* Ga4AlSb2As3 [R3m]: DFT (LDA) (remark: doubtful: it includes the strain energy of another functional's geometry) E_f -0.2 eV atom⁻¹
* BeHg4SSe4 [R3m]: MN15 theoretical Eg (direct) 1.449 eV
* YAu4CuGa2 intermetallic [P4/mmm]: DFT-r2SCAN E_f -0.4 eV atom⁻¹
* ZrAgAu4 intermetallic [F-43m]: MACE-MPA-0 (machine-learned potential) lowest Γ-point phonon frequency excluding acoustic modes (imaginary reported as negative) -46.55 cm⁻¹
* CuAl4GaO8 [R3m]: MACE-MPA-0 (machine-learned potential) shear modulus (VRH average) 87.96 GPa, E_VRH 230.0 GPa, frequency of the highest optical mode at Γ in the computed cell 736.5 cm⁻¹, mixing enthalpy with respect to F-43m CuGa5O8 and F-43m CuAl5O8 14.22 meV/atom, Poisson's ratio (Voigt–Reuss–Hill average) 0.307, longitudinal sound velocity vl (polycrystalline) 8.408 km/s
* In3PSb2 [P3m1]: PET-MAD-S 1.6 (machine-learned potential) lowest Γ-point phonon frequency excluding acoustic modes (imaginary reported as negative) 33.21 cm⁻¹
* Ta3NbAs4 [C2]: DFT-PBEsol shear modulus (VRH average) 100.6 GPa, E_VRH 256.1 GPa, frequency of the highest optical mode at Γ in the computed cell 295.3 cm⁻¹, mixing enthalpy with respect to I41md NbAs and I41md TaAs -1.578 meV/atom, Poisson's ratio (Voigt–Reuss–Hill average) 0.273, longitudinal sound velocity vl (polycrystalline) 5.325 km/s
* potassium vanadium oxide K3VO4 [I-42m], +2% biaxial strain parallel to (001), zero out-of-plane strain: DFT (LDA) strain-induced change in total energy 4.574 meV/atom, direction-averaged in-plane stress σip (positive for tension) 1.864 GPa
* Ba3SrO4 [Pm-3m]: r²SCAN+rVV10 volume 20 Å³/atom
* LaOF [P4/nmm], fixed PrOF cell: DFT-PBEsol (remark: without LO-TO splitting) highest Γ-point phonon frequency 525 cm⁻¹
* magnesium cadmium sulfide MgCd3S4 [C2/m]: DFT (LDA) theoretical Eg (direct) 0.542 eV
* cadmium indium tin oxide CdIn2SnO6 [R3], uniaxial strain ε = +3% along [1-100]: DFT (LDA) strain-induced change in total energy 6.061 meV/atom, uniaxial stress (tension positive) 5.148 GPa